DFT results

## Si2CN4 in Aea2, Ru substitutional on C
r²SCAN results
nearest-neighbour distance dNN of Ru (neighbour: N), charge -3: 1.87 angstrom
displacement of Ru from the lattice site in charge state -3: 1.78 angstrom
nearest-neighbour distance dNN of Ru (neighbour: N), charge -4: 1.91 angstrom
displacement of Ru from the lattice site in charge state -4: 1.79 angstrom